[PW91] PdHfSi (Pnma), (010)-oriented surface, 7.7 Å film (remark: doubtful: it includes the strain energy of another functional's geometry): surface energy per unit area = 2.23 J/m^2
[PBEsol+U] InCu2ScO4 (C2/m), (010)-oriented surface, 4.9 Å film (remark: doubtful: it includes the strain energy of another functional's geometry): surface energy per unit area = 1.20 J/m^2
[LDA] PtIrGe2 (Pmn2_1), (100)-oriented surface, 3.7 Å film: surface energy per unit area = 1.35 J/m^2
[revPBE] NbTa2C3 (P-3m1), (10-10)-oriented surface, 10.9 Å film (remark: doubtful: it includes the strain energy of another functional's geometry): surface energy per unit area = 3.27 J/m^2
[LDA] ScInN2 (P4/mmm), (110) surface, 9.2 Å film (remark: doubtful: it includes the strain energy of another functional's geometry): surface energy per unit area = 1.31 J/m^2
[r2SCAN+D3(BJ)] β-MoSi2 (P6222), (11-20) surface, 3.8 Å film: surface energy per unit area = 2.64 J/m^2
[GGA-PBEsol] RuY3 (Pnma), (010)-oriented surface, 13.6 Å film: surface energy per unit area = 1.10 J/m^2
[r²SCAN] MnP-type MoAs (Pnma), (100)-oriented surface, 9.1 Å film (remark: doubtful: it includes the strain energy of another functional's geometry): surface energy per unit area = 2.18 J/m^2
[GGA-PBE] Hf3CN2 (P-3m1), (10-10)-oriented surface, 11.2 Å film: surface energy per unit area = 2.66 J/m^2
[vdW-DF-cx] In (I4/mmm), (001)-oriented surface, 20.2 Å film (remark: doubtful: it includes the strain energy of another functional's geometry): surface energy per unit area = 0.58 J/m^2 [experiment: In (I4/mmm): mean surface energy = 0.63 J/m² (generally measured just below the melting point)]
[PET-MAD-S 1.6 (machine-learned potential)] Al4CuPt (P4/mmm), (101)-oriented surface, 13.4 Å film: surface energy per unit area = 1.22 J/m^2
[r²SCAN] HgCd2SeTe2 (Imm2), (010)-oriented surface, 6.9 Å film (remark: doubtful: it includes the strain energy of another functional's geometry): surface energy per unit area = 0.25 J/m^2
[r²SCAN] CuCo (C2/m), (100)-oriented surface, 16.2 Å film (remark: doubtful: it includes the strain energy of another functional's geometry): surface energy per unit area = 1.84 J/m^2
[LDA] PbF2 (Fm-3m), (111)-oriented surface, 6.9 Å film (remark: doubtful: it includes the strain energy of another functional's geometry): surface energy per unit area = 0.29 J/m^2
[r²SCAN] NbHfNO3 (P2_1), (100)-oriented surface, 9.9 Å film: surface energy per unit area = 1.48 J/m^2
[GGA-PBE] NiHI (P6_3/mmc), (11-20)-oriented surface, 4.4 Å film: surface energy per unit area = 0.09 J/m^2
[RPBE] Li3As (Pm-3m), (111)-oriented surface, 4.5 Å film (remark: doubtful: it includes the strain energy of another functional's geometry): surface energy per unit area = 0.30 J/m^2
[LDA] WTiC2 (R-3m), (10-10) surface, 4.4 Å film: surface energy per unit area = 4.05 J/m^2
[GGA-PBE] C2GeSi5 (Cm), (010)-oriented surface, 7.1 Å film: surface energy per unit area = 0.88 J/m^2
[r²SCAN] vacancy-ordered double perovskite Cs2SnCl6 (Fm-3m), (111) surface, 11.9 Å film: surface energy per unit area = 0.08 J/m^2
[GGA-PBEsol] TiNbSi4 (Pmma), (100) surface, 3.6 Å film: surface energy per unit area = 1.89 J/m^2
[GGA-PBE] zinc-blende CdS, (110)-oriented surface, 6.3 Å film: surface energy per unit area = 0.38 J/m^2
[LDA] Pt2Mo-type Ni2V (Immm), (010)-oriented surface, 8.8 Å film: surface energy per unit area = 3.56 J/m^2
[GGA-PBEsol] Al3NPSb (Cm), (010)-oriented surface, 7.3 Å film: surface energy per unit area = 0.63 J/m^2
[GGA-PBEsol] LaIrP (I41md), (110) surface, 7.3 Å film: surface energy per unit area = 1.25 J/m^2
[GGA-PBEsol] HgTe (F-43m), (110) surface, 6.9 Å film: surface energy per unit area = 0.20 J/m^2
[LDA] ZnSiSb2 (P3m1), (11-20)-oriented surface, 4.3 Å film: surface energy per unit area = 0.53 J/m^2
[GGA-PBE] VF2 (P4_2/mnm), (001)-oriented surface, 6.6 Å film: surface energy per unit area = 0.92 J/m^2
[PET-MAD-S 1.6 (machine-learned potential)] TaVC2 (R-3m), (11-20)-oriented surface, 9.2 Å film: surface energy per unit area = 3.50 J/m^2
[r²SCAN] TiHf2C3 (P-3m1), (10-10)-oriented surface, 5.5 Å film (remark: doubtful: it includes the strain energy of another functional's geometry): surface energy per unit area = 4.06 J/m^2
[GGA-PBE] SnZnCdNi (P3m1), (11-20)-oriented surface, 8.4 Å film (remark: doubtful: it includes the strain energy of another functional's geometry): surface energy per unit area = 0.69 J/m^2
[GGA-PBE] CsSbF6 (R-3), (11-20)-oriented surface, 7.6 Å film (remark: doubtful: it includes the strain energy of another functional's geometry): surface energy per unit area = 0.05 J/m^2